Calculated properties

When Al substituting for Si close to the interface of SiO2 with the polar 4H-SiC surfaces (1.3 Å into the amorphous SiO2 from interface 2, the C face, (000-1), of 4H-SiC against SiO2, at a site bonded to 1 C + 3 O) is calculated with HSE (remark: one site in one model; this method missed its lab check), the E(+1/0) − EV in terms of the 4H-SiC valence band edge is 0.11 eV, the depth of the +1/0 charge transition level below the conduction band edge of 4H-SiC is 3.02 eV, the ε(+1/0) − E_VBM, a-SiO2 is 2.41 eV, the depth of the (+1/0) defect level below the conduction band edge of amorphous SiO2 is 5.06 eV, the E(0/-1) − EV in terms of the 4H-SiC valence band edge is 0.36 eV and the depth of the 0/-1 charge transition level below the conduction band edge of 4H-SiC is 2.78 eV.